Calculated properties

Q: What does MACE-MPA-0 (machine-learned potential) give for Rh2LaSi2P [I4/mmm] (remark: without LO-TO splitting)?
A: The maximum zone-center phonon frequency (no LO-TO splitting) is 388 cm⁻¹.

Task: estimate the GGA-PBEsol result for AlFeCo2 [Fm-3m] (+0.75% uniaxial strain along [111]) (remark: without LO-TO splitting).
Answer: maximum zone-center phonon frequency (no LO-TO splitting) 362 cm⁻¹